1T-VTe2 (P-3m1), on the lattice of PtTe2 / GGA-PBE (remark: doubtful) / mean carrier speed at the Fermi energy: 2.660 10⁵ m/s
CoAgZn2 (P4/mmm), -1% biaxial strain in the (001) plane / GGA-PBEsol / mean carrier speed at the Fermi energy: 4.513 10⁵ m/s
Al1 As1 B1 Sb1 (R3m) / r²SCAN+rVV10 (remark: doubtful) / mean carrier speed at the Fermi energy: 10.33 10⁵ m/s
Fe1 Mn1 Ni2 (P4/mmm) / r²SCAN (remark: not the ground state; doubtful) / mean carrier speed at the Fermi energy: 4.229 10⁵ m/s
N2 Ta1 Ti1 (P4/mmm) / LAK (remark: doubtful) / mean carrier speed at the Fermi energy: 8.345 10⁵ m/s
omega-phase Nb / r²SCAN / mean carrier speed at the Fermi energy: 4.925 10⁵ m/s
dhcp Mg (P63/mmc) / GGA-PBEsol (remark: doubtful) / mean carrier speed at the Fermi energy: 8.739 10⁵ m/s
ZrN (P63/mmc) / DFT-LDA (remark: doubtful) / mean carrier speed at the Fermi energy: 4.647 10⁵ m/s